Calculated properties

compound, space group, system, theory, remark, formation energy from the elements [eV atom⁻¹]
PtPdBa2S12, P-1, -, r²SCAN-L, doubtful: it includes the strain energy of another functional's geometry, -0.7
Ga3InRh4Zr4, Imm2, -, r²SCAN, -, -0.7
PbZnTe2, R3m, "sheet, 1 layer", MACE-MPA-0+D3(BJ) (machine-learned potential), -, -0.1
Cd5Pb3Sn2Se4Te6, C2, -, LDA, doubtful: it includes the strain energy of another functional's geometry, -0.3